First-principles data

SnInSe₃ (P3̄1m) by r2SCAN+D3(BJ) => formation energy -0.48 eV/atom
PtMnGe (P6̄m2) by MACE-MPA-0 (machine-learned potential) => formation energy -0.32 eV/atom
NbVO₄ (Cmm2) by DFT-r2SCAN => formation energy -2.78 eV/atom
NbW3Co2Ni2Ge4 (Pm) by DFT-r2SCAN => formation energy -0.08 eV/atom
BiZr₂O₂ (I4/mmm) by rMS-RPBEl (remark: doubtful: it includes the strain energy of another functional's geometry) => formation energy -2.08 eV/atom
Ni₂YSb₂ (P4/nmm) by DFT-HSE06 (remark: doubtful: it includes the strain energy of another functional's geometry) => formation energy -0.70 eV/atom
PbTe₂ (I4/mcm) by PET-MAD-S 1.6 (machine-learned potential) => formation energy -0.30 eV/atom
InAgSiSe₄ (I4̄) by r2SCAN+rVV10 (remark: doubtful: it includes the strain energy of another functional's geometry) => formation energy -0.52 eV/atom